{"formula": "the gas-phase reaction Al(N(CH3)2)2I → Al(N(CH3)2)(CH3N)I + CH3", "xc": "a collision-limit estimate on CCSD(T)//PBE0-D3(BJ) with Lindemann falloff", "remark": "not checked against measurements", "log10 of the upper limit to the rate constant in s⁻¹ at 300 °C in 100 Pa of N₂": -13.2}
{"formula": "the reaction CH2OH* → HCHO* + H* on Mo(110)", "xc": "r2SCAN+rVV10//rev-vdW-DF2", "remark": "the same calculation in rev-vdW-DF2 missed its lab check", "forward barrier Ea,fwd, referenced to the adsorbed reactant [eV]": 0.70}
{"formula": "defective α-AlF₃(011̄2) surface with one AlF₃ added as an ad-unit", "case": "ligand transfer F* + SiCl2(CH3)2 → Cl* + SiFCl(CH3)2, which hands Cl to the added Al atom (originally bonded to 5 F), 1.92 nm² surface cell", "xc": "RPBE//r2SCAN+rVV10", "remark": "not checked against measurements", "pre-reaction adsorption energy, negative for a bound state [eV]": 0.25, "ΔEr from isolated reactants to desorbed products [eV]": -0.11, "reaction energy from the separated reactants to the adsorbed products, before desorption [eV]": -0.39, "product desorption energy [eV]": 0.28}
{"formula": "indium monoarsenide", "case": "interstitial phosphorus atom", "xc": "r2SCAN+rVV10 with HSE06 band edges", "remark": "a lower state may be missing; this method missed its lab check", "upper limit of the stable charge-state range [e]": 1, "lowest stable charge state q [e]": 0.00}
{"formula": "cubic diindium trioxide", "case": "yttrium dopant on an indium site, charge-state-specific ground-state geometry", "xc": "DFT-r2SCAN", "remark": "not checked against measurements", "defect relaxation volume for q = 0 [Å^3]": 4.6, "minimum dE_f/dε over defect orientations for biaxial tensile strain in the (001) plane, charge state 0 [meV/%]": -56, "largest (most positive or least negative) strain derivative of the formation energy among defect orientations, (001) biaxial tension, q = 0 [meV/%]": -44, "minimum ∂E_form/∂ε over orientations, uniaxial tension along [110] with lateral relaxation, charge state 0 [meV/%]": -32, "maximum ∂E_form/∂ε over orientations, uniaxial tension along [110] with lateral relaxation, charge state 0 [meV/%]": 2}
{"formula": "gas-phase dissociative ionization e⁻ + InMe2Et → InMe2 + C2H5⁺ + 2 e⁻", "xc": "PBE0-D3(BJ)//ωB97X-D3(BJ)", "remark": "not checked against measurements", "thermodynamic threshold energy at 0 K [eV]": 10.51}
{"formula": "Rh(cod)Cp adsorbed on Rh(211)", "case": "cod: 1,5-cyclooctadiene", "xc": "rev-vdW-DF2", "remark": "this method missed its lab check", "formation energy (against Rh(cod)Cp(g)) [eV]": -3.16, "formation energy E_f with respect to solid rhodium and gaseous CH₄ and H₂ [eV]": 10.77}
{"formula": "neutral Br atom interacting with a neutral Lu atom in vacuum", "case": "lowest electronic state found, unrestricted calculation", "xc": "scalar-relativistic r2SCAN", "excess of α over β electrons at an interatomic distance of 0.35 Å": 0.00, "excess of α over β electrons at an interatomic distance of 0.4 Å": 0.00, "excess of α over β electrons at an interatomic distance of 0.45 Å": 0.00, "excess of α over β electrons at an interatomic distance of 0.5 Å": 0.00, "excess of α over β electrons at an interatomic distance of 0.6 Å": 0.00, "excess of α over β electrons at an interatomic distance of 0.7 Å": 0.00}